{"compound": "pristine MgO(100)", "system": "surface Mg atom (bonded to 5 O, and to Si of the adsorbate; 0.1 Å above the adsorbate-free surface's top heavy atom) beside the adsorbed product of the step Si2Cl6 → SiCl3* + SiCl3* (SiCl3 = trichlorosilyl), coverage 0.71 × 10¹⁴ cm⁻²", "method": "r2SCAN ΔSCF on r2SCAN+rVV10 geometries", "remark": "its lab check passed, but had no case like this; the product may have lower forms", "core-level Mg 2p3/2 binding-energy shift (relative to the substrate's own line) [eV]": 0.58, "initial-state part of the Mg 2p3/2 shift (relative to the substrate's own line) [eV]": 0.65, "final-state (screening) part of the Mg 2p3/2 shift (relative to the substrate's own line) [eV]": -0.07}
{"compound": "bare Ta(110)", "system": "Mg atom (in C10H8Mg; bonded to 7 C, and to 3 Ta of the surface) of reacted MgCp2 (split into C10H8Mg (on Ta) and 2 × H (on Ta)), coverage 0.81 per nm²", "method": "r2SCAN ΔSCF on r2SCAN+rVV10 geometries", "remark": "not checked against measurements; other products may be lower", "core-level Mg 2p3/2 binding-energy shift (relative to Mg bonded to 10 C in gaseous MgCp2, after adding the adsorbate-free surface's work function) [eV]": -1.35, "initial-state part of the Mg 2p3/2 shift (relative to Mg bonded to 10 C in gaseous MgCp2, after adding the adsorbate-free surface's work function) [eV]": 1.45, "final-state (screening) part of the Mg 2p3/2 shift (relative to Mg bonded to 10 C in gaseous MgCp2, after adding the adsorbate-free surface's work function) [eV]": -2.80}